crystal; space group; system; theory; remark; energy relative to the ferromagnetic start [meV per V atom]
CrVO4-type PVO4; Cmcm; AFM, alternating (001) planes; LDA+U; doubtful: it includes the strain energy of another functional's geometry; -15.67
YScV2O6; P-3m1; non-spin-polarized; WC; doubtful: it includes the strain energy of another functional's geometry; 244.8
BiVS4; P-6m2; non-spin-polarized; PBE+D3(BJ); -; 25.40
WVO4; P2_1/c; non-spin-polarized; DFT (PBE); doubtful; 100.2